Calculated properties

* Fe5MnSe6 (#164), +2.4% biaxial strain in the (0001) plane: HSEsol magnetic moment 0.75 μB per atom
* NiCuK2F6 (#99): r²SCAN magnetic moment 0.00 μB per atom
* PtVTe4 (#10), +1.5% uniaxial strain along [001]: LDA magnetic moment 0.26 μB per atom
* Al3Ru2Ti3 (#25), +1.6% uniaxial strain along [100]: PBEsol (remark: doubtful: the run may have ended in a false, metastable or unconverged electronic or spin state) magnetic moment 0.01 μB per atom